Calculated properties

When the band of the Si-O stretch of O bonded to Hf and Si (one mode per cell) at the reacting site before the step O-H* + O-Hf(OH)3* → (O)2Hf(OH)2* + H2O (earlier: HfCl4 binds at O-H and loses Cl as HCl, then H2O replaces the grafted group's Cl with OH, releasing HCl (three times)) on amorphous SiO2 surface carrying 4.1 × 10¹⁴ OH/cm² (1.5 nm² cell) is calculated with rev-vdW-DF2 (remark: such values missed their lab check in r2SCAN+rVV10; one small patch, and a learned potential made the glass), the harmonic wavenumber is 1073 cm-1.
We ran r2SCAN on the Mg_Zn-Li_i associate in ZnO (charge +1, Cs symmetry, local vibrational mode: the 5th highest of 5, in a phonon gap) (remark: its lab check passed, but had no case like this) and found that its harmonic wavenumber is 298 cm-1, its harmonic wavenumber (⁶Li in place of ⁷Li at the defect's Li) is 299 cm-1, its harmonic wavenumber (²⁶Mg in place of ²⁴Mg at the defect's Mg) is 294 cm-1 and its harmonic wavenumber (¹⁸O in place of ¹⁶O at an O 1.92 Å from the defect's Li) is 295 cm-1.
When a loss peak (mostly the O-H stretch of hydrogen-bonded OH bonded to two Hf) in the infrared difference spectrum (after less before, reacting groups only, field normal to the surface, 20 cm-1 line width) of the step O-H* + AlEt3 → O-AlEt2* + C2H6 on hydroxylated monoclinic HfO2(-111) slab carrying 2.3 bridging and 2.3 terminal OH groups per square nanometer (1.3 nm² cell) is calculated with r2SCAN+rVV10 (remark: such values missed their lab check in r2SCAN+rVV10; the product may have lower forms), the harmonic wavenumber is 3115 cm-1.
We ran rev-vdW-DF2 on the band of the W-F stretch of F bonded to W (one mode per cell) at the reacting site after the step WF6 → WF5* + F* on pristine Ru(0001) (1.0 nm² cell) (remark: such values missed their lab check in r2SCAN+rVV10; the product may have lower forms) and found that its harmonic wavenumber is 655 cm-1.
We ran PBEsol at r2SCAN's lattice on the B_Mg-Li_Mg associate in MgO (charge 0, Cs symmetry, local vibrational mode: the highest of 4) (remark: its lab check passed, but had no case like this) and found that its harmonic wavenumber is 1191 cm-1.
We ran RPBE at r2SCAN's lattice on the B_Ga-Ga_i associate in GaN (charge +1, Cs symmetry, local vibrational mode: the highest of 2, mainly a stretch of N-B) and found that its harmonic wavenumber is 1750 cm-1.
We ran r2SCAN on the Vac_Sc-H_i associate in cubic Sc2O3 (charge -2, C1 symmetry, local vibrational mode: the 2nd highest of 3, a bend or wag of H across its bond to O) and found that its harmonic wavenumber is 923 cm-1 and its harmonic wavenumber (¹⁸O in place of ¹⁶O at an O 0.98 Å from the defect's H) is 921 cm-1.
When the B_Ge-Vac_Si associate in zinc-blende SiGe (an ordered alloy, charge -1, C3v symmetry, local vibrational mode: the 3rd highest of 3, 2-fold degenerate, in a phonon gap) is calculated with PBEsol at r2SCAN's lattice (remark: its lab check passed, but had no case like this; the ground state's spin is unsure; another spin is lower in r2SCAN), the harmonic wavenumber (64-site cell, one k-point) is 260 cm-1.